Computed values

[harmonic transition-state theory on r2SCAN+rVV10//rev-vdW-DF2] reaction Al(acac)(CH3)* → Al(CH3)* + acac* on Ru(10-15), acac: acetylacetonate (remark: the same calculation in rev-vdW-DF2 missed its lab check on barriers; the saddle is mainly another motion than the bond's breaking): base-10 logarithm of the forward reaction rate constant in s⁻¹ at 200 °C = 2.5, base-10 logarithm of the forward reaction rate constant in s⁻¹ at 300 °C = 4.7, base-10 logarithm of the forward reaction rate constant in s⁻¹ at 400 °C = 6.2, common logarithm of the rate constant of the back reaction in s⁻¹ per site, at 300 °C and unit coverages = 4.4